Simulation summary

A recoiling P atom in InP (space group F-43m) (bonded to 4 In, 144-atom cell at 0 K, kicked about 3° off [111], 68° from pointing at a bonded neighbour, on a line that passes 2.2 Å from the In atom 4.4 Å ahead, one trajectory after a recoil of 9.09 eV) was studied in r2SCAN molecular dynamics, where its PKA displacement at t = 4.31 fs equals 0.32 Å, its PKA displacement at t = 5.84 fs equals 0.43 Å, its PKA displacement at t = 8.96 fs equals 0.66 Å, its PKA displacement at t = 12.2 fs equals 0.88 Å, its PKA displacement at t = 17.26 fs equals 1.21 Å and its PKA displacement at t = 26.29 fs equals 1.77 Å.
Within r2SCAN molecular dynamics, a recoiling Si atom in SiO2 (α-quartz structure, bonded to 4 O, 180-atom cell at 0 K, kicked along [-0.41 0.18 0.24 -1], 51° from pointing at a bonded neighbour, on a line that passes 1.2 Å from the O atom 1.1 Å ahead, one trajectory after a recoil of 32.6 eV) is found to have a PKA displacement at t = 413.59 fs of 2.88 Å.